DFT results

Calculations on amorphous Si15.2Al10.8P7.8O66.2 with r2SCAN+rVV10 (remark: a learned potential made the glass) yield a density of 2.429 g/cm³, a Young's modulus E of 71.7 GPa, an average coordination number of the cations of 4.04, an average bond length d_avg of 1.644 Å and a formation energy relative to the pure elements of -2.88 eV per atom.